crystal, space group, system, method, remark, result
MoSi2(001) on BaHfN2(001), -, -, r2SCAN+rVV10, -, minimum distance across the interface d_min 3.25 Å; dipole potential step across the interface 2.45 eV
P63/mmc Ti(0001) on Pnma Ca2Sn(100), -, -, r2SCAN+rVV10, -, minimum distance across the interface d_min 2.67 Å; dipole potential step across the interface 2.53 eV
InGaP2(001) contacted by Cu, -, -, DFT-r2SCAN, -, interface energy 1.06 J/m²
NbO2(100) on MoSe2(0001), -, -, r2SCAN+rVV10, -, work of separation W_sep 0.312 J/m²; minimum distance across the interface d_min 3.00 Å; dipole potential step across the interface -0.0967 eV
Al(100) on top of Ca3WO6(001), -, -, r2SCAN+rVV10 with HSE06 band edges, this method failed a lab check: a barrier's change between two metals on one substrate, electron injection barrier 0.173 eV; hole injection barrier 4.45 eV
RuAl(110) on ZrO2(101) (tetragonal zirconia structure), -, -, r2SCAN+rVV10, this method failed a lab check: a work of adhesion's change between two substrates, work of separation W_sep 1.51 J/m²; interfacial work of adhesion (bounded above by 2γ of the metal) 1.51 J/m²; equilibrium contact angle 116 deg
Pd(111) on top of SrSiO3(10-1), -, -, r2SCAN+rVV10 with HSE06 band edges, this method failed a lab check: a barrier's change between two metals on one substrate, electron injection barrier 2.67 eV; hole injection barrier 3.79 eV
W2C(101) on HfS2(0001), -, -, r2SCAN+rVV10, this method failed a lab check: work of separation, work of separation W_sep 1.86 J/m²
"Au(110) on top of Mg2GeO4(110), lattice match 2", -, -, r2SCAN+rVV10 with HSE06 band edges, this method failed a lab check: a barrier's change between two metals on one substrate, electron injection barrier 2.24 eV; hole injection barrier 3.01 eV
In(110) on Ti5Se4(110), -, -, r2SCAN+rVV10, -, work of separation W_sep 0.960 J/m²; minimum distance across the interface d_min 3.02 Å; V_CPD 0.559 eV
Al(111) on cubic CdSe(110), -, -, r2SCAN+rVV10, -, minimum distance across the interface d_min 2.55 Å; dipole potential step across the interface -0.475 eV
Pt(111) on BaPd(010), -, -, r2SCAN+rVV10, -, work of separation W_sep 2.26 J/m²; minimum distance across the interface d_min 2.78 Å; V_CPD 3.67 eV
Cu2LiSn, "P6_3/mmc, No. 194", compare: mixture, RPBE, -, GGA-RPBE atomic volume 16.09 Å3/atom; ΔEf (RPBE) -0.174 eV/atom
PtCoO2(0001) on top of NaTlO2(10-14), -, -, r2SCAN+rVV10 with HSE06 band edges, this method failed a lab check: a barrier's change between two metals on one substrate, electron injection barrier -0.533 eV; hole injection barrier 2.36 eV
Rb2Se(111) on In6WO12(0001), -, -, r2SCAN+rVV10, -, work of separation W_sep 0.353 J/m²; minimum distance across the interface d_min 2.90 Å; dipole potential step across the interface -1.66 eV
AlP0.8125Sb0.1875/GaP0.5Sb0.5 on AlAs(001), -, -, HSE06 with spin–orbit coupling, -, conduction band step from the first layer to the second layer 0.613 eV; valence band step from the second layer to the first layer -0.836 eV; theoretical band gap Eg of the first layer 1.50 eV; theoretical band gap Eg of the second layer 1.28 eV